Computed values

Calculations on the reaction cyclo[C(CH3)(SiI2)CHCHCHCH]* → (MeCp)* + SiI2* on Si-terminated PtSi(011) (axes b < a < c) with harmonic transition-state theory on RPBE//rev-vdW-DF2 yield a log10 kf(200 °C) in s⁻¹ of -0.1, a log10 kf(300 °C) in s⁻¹ of 2.3, a log10 kf(400 °C) in s⁻¹ of 4.1 and a lg(k_rev/s⁻¹) at 300 °C, site-normalised, unit coverages of 0.3.

With harmonic transition-state theory on RPBE//rev-vdW-DF2, we obtain for the reaction SiF* + H* → HF* + Si* on Mo(110) a common logarithm of the rate constant of the forward reaction in s⁻¹ per site, at 200 °C and unit coverages of -13.1, a common logarithm of the rate constant of the forward reaction in s⁻¹ per site, at 300 °C and unit coverages of -8.4, a common logarithm of the rate constant of the forward reaction in s⁻¹ per site, at 400 °C and unit coverages of -5.1 and a lg(k_rev/s⁻¹) at 300 °C, site-normalised, unit coverages of 7.4.

With harmonic transition-state theory on optB88-vdW//rev-vdW-DF2, we obtain for the splitting of surface-bound CH3CH2CH into surface-bound CH3CH2C and one hydrogen adatom on the nickel/silicon-terminated (010) face of NiSi (b the shortest axis, c the longest) (remark: the same calculation in rev-vdW-DF2 missed its lab check on barriers) a log10 kf(200 °C) in s⁻¹ of 4.6, a log10 kf(300 °C) in s⁻¹ of 6.1, a log10 kf(400 °C) in s⁻¹ of 7.1 and a lg(k_rev/s⁻¹) at 300 °C, site-normalised, unit coverages of 7.3.

Calculations on *CH2OH → *HCHO + *H on the Co/Si-terminated CoSi2(110) facet with harmonic transition-state theory on r2SCAN+rVV10//rev-vdW-DF2 (remark: the same calculation in rev-vdW-DF2 missed its lab check on barriers) yield a log10 kf(200 °C) in s⁻¹ of 10.3, a log10 kf(300 °C) in s⁻¹ of 10.8, a log10 kf(400 °C) in s⁻¹ of 11.1 and a lg(k_rev/s⁻¹) at 300 °C, site-normalised, unit coverages of 2.8.

Calculations on the surface step AlCl* + H* → Al* + HCl* on the Al/Sc-terminated Al3Sc(111) surface with harmonic transition-state theory on optB88-vdW//rev-vdW-DF2 (remark: the same calculation in rev-vdW-DF2 missed its lab check on barriers; only an estimate, as no saddle converged) yield a common logarithm of the rate constant of the forward reaction in s⁻¹ per site, at 200 °C and unit coverages of -4.9, a common logarithm of the rate constant of the forward reaction in s⁻¹ per site, at 300 °C and unit coverages of -1.6, a common logarithm of the rate constant of the forward reaction in s⁻¹ per site, at 400 °C and unit coverages of 0.7 and a lg(k_rev/s⁻¹) at 300 °C, site-normalised, unit coverages of 12.7.

Calculations on the reaction MoBr4* + Si* → MoBr3* + SiBr* on Si-terminated Mo3Si(110) with harmonic transition-state theory on RPBE//rev-vdW-DF2 (remark: the saddle has no imaginary mode on a rigid slab; the barrier may be too low, as DFT didn't follow the whole path) yield a common logarithm of the rate constant of the forward reaction in s⁻¹ per site, at 200 °C and unit coverages of 8.2, a common logarithm of the rate constant of the forward reaction in s⁻¹ per site, at 300 °C and unit coverages of 9.0, a common logarithm of the rate constant of the forward reaction in s⁻¹ per site, at 400 °C and unit coverages of 9.6 and a lg(k_rev/s⁻¹) at 300 °C, site-normalised, unit coverages of 4.1.

Calculations on the step in which adsorbed AlH(CH3)2I and adsorbed TiI3 react to give adsorbed Ti(CH3)I3 and adsorbed AlH(CH3)I on Al-terminated Al3Ti(110) with harmonic transition-state theory on r2SCAN+rVV10//rev-vdW-DF2 (remark: the same calculation in rev-vdW-DF2 missed its lab check on barriers; a bond is so stretched that an adsorbate may be little more than its pieces; may include the slab's own magnetism) yield a common logarithm of the rate constant of the forward reaction in s⁻¹ per site, at 200 °C and unit coverages of 6.1, a common logarithm of the rate constant of the forward reaction in s⁻¹ per site, at 300 °C and unit coverages of 7.1 and a common logarithm of the rate constant of the forward reaction in s⁻¹ per site, at 400 °C and unit coverages of 7.7.

Calculations on the reaction AlH(acac)* → AlH* + acac* on Al-terminated θ-CuAl2(001) (acac: acetylacetonate) with harmonic transition-state theory on r2SCAN+rVV10//rev-vdW-DF2 (remark: the same calculation in rev-vdW-DF2 missed its lab check on barriers; the surface itself rearranges) yield a log10 kf(200 °C) in s⁻¹ of 4.6, a log10 kf(300 °C) in s⁻¹ of 6.2, a log10 kf(400 °C) in s⁻¹ of 7.3 and a lg(k_rev/s⁻¹) at 300 °C, site-normalised, unit coverages of 8.1.